Simulation summary

- CdHg2STe2 in P3m1: DFT (r2SCAN) calculated density 6.929 g cm⁻³, avg. NN distance rNN 2.705 Å, a-axis lattice constant 4.487 Å, cell parameter along the c axis 11.01 Å, mean distance d_avg of the 4 nearest atoms from the Cd site 2.711 Å